DFT results

formula  case  method  remark  isotropic ¹⁷O hyperfine coupling [MHz]  principal ¹⁷O hyperfine value (smallest in size) [MHz]  principal ¹⁷O hyperfine value (middle in size) [MHz]  principal ¹⁷O hyperfine value (largest in size) [MHz]
a-InGaZnO (In:Ga:Zn = 1:1:2)  O atom (neighbours Zn at 1.91 Å (which has 3 O), Zn at 1.94 Å (4 O), Zn at 2.01 Å (4 O), Zn at 2.14 Å (4 O); 3.49 Å from the defect) at an O vacancy holding one H (charge 0; as H on metal; the missing O was bonded to 2 In and 2 Zn; nearest metals In at 2.0 Å, Zn at 2.1 Å, In at 2.2 Å, Zn at 2.2 Å and Zn at 3.5 Å)  LAK on r2SCAN geometries  not checked against measurements; a learned potential made the glass; this form is never the stable one in HSE06  -25.0  -18.1  -18.2  -38.7
amorphous InZnO_x (In/Zn = 1/5)  O atom (neighbours Zn at 1.98 Å (which has 2 O), Zn at 2.04 Å (4 O), Zn at 2.16 Å (4 O), In at 2.22 Å (5 O), Zn at 2.28 Å (4 O); 3.1 Å from the defect) at an O vacancy holding one H (charge 0; as H on metal; the missing O was bonded to 1 In and 3 Zn; nearest metals Zn at 1.7 Å, Zn at 2.0 Å, Zn at 2.2 Å, In at 2.7 Å and Zn at 3.2 Å)  DFT-r2SCAN  not checked against measurements; a learned potential made the glass  -52.7  -41.6  -41.8  -74.7
amorphous InGaZnO4 of low density (5.24 g/cm³)  O atom (neighbours Zn at 1.95 Å (which has 3 O), Ga at 1.97 Å (5 O), Zn at 2.02 Å (5 O), In at 2.26 Å (4 O); H at 2.12 Å; 2.12 Å from the defect) at an O vacancy with one H 3.9 Å away (charge 0; as H on metal; the missing O was bonded to 1 In, 2 Ga and 1 Zn; the metals nearest to the vacant site are In at 2.0 Å, Zn at 2.3 Å, Zn at 2.4 Å, In at 2.6 Å and Zn at 3.5 Å)  HSE06 on r2SCAN geometries  not checked against measurements; a learned potential made the glass; it may ionize in a larger cell; this form is never the stable one in HSE06  -86.0  -75.0  -76.0  -107
a-InGaZnO (In:Ga:Zn = 1:3:6)  O atom (neighbours Zn at 1.90 Å (which has 3 O), Zn at 1.93 Å (3 O), Zn at 1.99 Å (4 O), Zn at 2.08 Å (4 O); H at 2.29 Å; 1.85 Å from the defect) at an O vacancy with one H 4.0 Å away (charge 0; as H on metal; the missing O was bonded to 1 Ga and 3 Zn; the metals nearest to the vacant site are Zn at 1.6 Å, Zn at 1.7 Å, Zn at 1.8 Å, Zn at 3.5 Å and Zn at 3.5 Å)  LAK on r2SCAN geometries  not checked against measurements; a learned potential made the glass; this form is never the stable one in HSE06  -48.2  -29.3  -29.7  -85.6